Computed values

According to r²SCAN+rVV10, Ga(010) deposited on α-silicon nitride-structured Si3N4(10−10) (remark: this method failed its lab check) has a separation work of 1.75 J/m².
According to r2SCAN, CaRhPtGa2 (No. 119) has an EFG Vzz (Rh) of 1.53 ×10²¹ V/m².
According to GW (G0W0 from r²SCAN), half-Heusler LuNiSb (No. 216) has a calculated band-gap energy of 0.47 eV.
At the evGW0 level, InVO4 (Cmcm) (on the r2SCAN structure) shows a calculated band-gap energy of 5.64 eV.
At the r2SCAN level, K2AuPO4 (P21/m) shows an EFG Vzz (Au) of 32.4 ×10²¹ V/m², an EFG asymmetry (Au) of 0.99, a magnitude of CQ(Au) of 429 MHz and a highest-frequency Au NQR line of 247 MHz.
At the r2SCAN level, gold-197 Mössbauer spectra of SrAu2Zn5 (No. 71) shows an electric quadrupole splitting at the gold nucleus of -1.47 mm/s, an EFG Vzz (Au) of -13.3 ×10²¹ V/m² and an EFG asymmetry (Au) of 0.54.
According to r2SCAN, LiSr3Be3(BO3)3F4 (No. 160) has a √⟨u²⟩ per Cartesian component for Li at 298 K of 0.129 Å, a √⟨u²⟩ per Cartesian component for Sr at 298 K of 0.092 Å, a √⟨u²⟩ per Cartesian component for Be at 298 K of 0.085 Å, a √⟨u²⟩ per Cartesian component for B at 298 K of 0.083 Å, a √⟨u²⟩ per Cartesian component for O at 298 K of 0.098 Å and a √⟨u²⟩ per Cartesian component for F at 298 K of 0.104 Å.
According to r²SCAN with HSE06 band edges, interstitial vanadium in β-AgVO3 (No. 8) has a (+/0) level's depth below the conduction band minimum of 0.73 eV.